compound, symmetry, system, functional, remark, result
Li₃PSe₄, P-43m, -, SevenNet-0 (machine-learned potential), -, lowest optical phonon at the zone centre (negative if imaginary) 48.39 cm⁻¹
LaY₂In, P4/mmm, -, r²SCAN, -, lowest optical phonon at the zone centre (negative if imaginary) 75.95 cm⁻¹
RbSnScF₆, P1, -, PET-MAD-S 1.6 (machine-learned potential), doubtful, energy of formation -3.38 eV/atom
CsRb₂Ir₃S₆, Cm, +2% isotropic strain within the (001) plane, PBEsol, -, lowest optical phonon at the zone centre (negative if imaginary) 71.95 cm⁻¹
NbMoS₃Se, P3m1, -, r2SCAN+D3(BJ), -, lattice constant a 3.286 Å; lattice constant c 12.36 Å; density 5.230 g/cm³; mean distance to the nearest neighbour 2.457 Å; shortest distance from Se to its first shell of neighbours 2.530 Å; longest distance from Se to its first shell of neighbours 2.530 Å
zinc-blende MgSe, F-43m, -0.8% isotropic strain within the (001) plane, PET-OMat-S+D3(BJ) (machine-learned potential), -, "energy relative to the unstrained cell 0.414 meV/atom; mean in-plane stress, positive in tension -0.320 GPa"
MgZrCuAg, F-43m, -, HSE06, -, lowest optical phonon at the zone centre (negative if imaginary) 102.9 cm⁻¹
A15 V3Ga, Pm-3n, on the lattice of V3Al, HSE06, doubtful, net moment 0.50 μB/atom
Cd₂Hg₂SeTe₃, P3m1, -, vdW-DF3-opt1, -, volume 33.0 Å³/atom
AgCuCdSiSe₄, I-4, under uniaxial strain of +1.2% in the [110] direction, HSE06, -, calculated band gap 1.35 eV
Hg₄Zn₄Se₅S₃, P1, -, Stillinger-Weber (force field), -, bulk modulus 67 GPa
TiRhAl₆, P4/mmm, -, HISS, -, lowest optical phonon at the zone centre (negative if imaginary) 70.48 cm⁻¹
Ni3AgAu2In6, R-3, -, PBEsol, -, density of states within about 0.4 eV of the Fermi level 0.459 states/eV per atom
MoP, P-6m2, -1% isotropic strain within the (11-20) plane, PBEsol+DMFT, -, largest lasting moment of a d shell in the paramagnet 0.067 μB; largest instantaneous moment of a d shell 1.712 μB; mass enhancement of the quasiparticles 1.091
Cu₂IrMg, P4/mmm, -, MS-B86bl, -, volume 13.3 Å³/atom
RhGeO₄, Cmmm, under uniaxial strain of +2% in the [010] direction, LDA, -, "density of states within about 0.2 eV of the Fermi level 0.503 states/eV per atom; energy relative to the unstrained cell 6.580 meV/atom; uniaxial stress, positive in tension 10.36 GPa"